[GGA-PBEsol] Co1 In1 Sr1 (Pnma, #62): N(E) within ~0.4 eV of EF = 1.089 states/eV per atom, Hill shear modulus = 22.71 GPa, Young's modulus (Voigt–Reuss–Hill average) = 60.22 GPa, Poisson's ratio (Voigt–Reuss–Hill average) = 0.326, speed of sound (longitudinal, polycrystalline) = 3.662 km s⁻¹, polycrystalline shear wave velocity = 1.861 km s⁻¹
[BEEF-vdW] Be1 S3 Te1 Zn3 (Amm2, #38): hole effective mass mh* harmonically averaged over directions = 0.357 m_0, median optical transition energy = 5.708 eV
[PBEsol+D3(BJ)] Cs1 F6 In1 Sn1 (P312, #149) (remark: doubtful: it relaxed to a cell whose proportions differ from the given one's by over 8%): calculated energy band gap = 2.77 eV
[PET-MAD-S 1.6 (machine-learned potential)] Li2TcF6 (P-3m1): lowest ω_opt(Γ) (< 0 if imaginary) = -36.24 cm-1
[r²SCAN] PbSnTe2 (P4/mmm), -1.5% biaxial strain in the (001) plane: V/N = 32.7 Å³/atom
[BEEF-vdW] Ga2Al2AsSb3 (Fmm2): E_form = -0.21 eV/atom
[rVV10] C8H6N2S6 (P21/c), at 1.5 GPa: hole effective mass mh* harmonically averaged over directions = 0.880 m_0
[HSE] CaMg2S3 (C2/m): calculated energy band gap = 4.17 eV
[HSE] Ga6 Mo2 Nb1 Pt2 (Cm, #8): E_form = -0.29 eV/atom
[GW (G₀W₀@r2SCAN)] Cl6 Cs2 Re1 (Fm-3m, #225): median optical transition energy = 12.04 eV
[vdW-DF3-opt2] Au8Ba2Bi3P (Pm): N(E) within ~0.4 eV of EF = 0.311 states/eV per atom
[r²SCAN] Pb1 Te2 Zn1 (R-3m, #166), P = 1 GPa: calculated energy band gap = 0.00 eV